Calculated properties

| crystal | symmetry | system | method | remark | substitution energy [eV] |
|---|---|---|---|---|---|
| orthorhombic Ga6AlAsSb6 | Imm2 | antimony-site tin (site 3 of 3), 1 out of 12 | DFT (LDA) | doubtful: it includes the strain energy of another functional's geometry | 0.73 |
| Ni3Ti-type TiPt3 | - | titanium-site lutetium (site 2 of 2), 1 out of 8 | PET-OMat-S (machine-learned potential) | - | -0.95 |
| tetragonal InTe | I4/mcm | indium-site gadolinium (4-fold site), 1 out of 16 | DFT-HSE06 | doubtful: it includes the strain energy of another functional's geometry | -2.12 |
| anti-NiAs-type NbN | - | niobium-site cadmium, 1 out of 18 | DFT-HSE06 | doubtful: it includes the strain energy of another functional's geometry | 5.32 |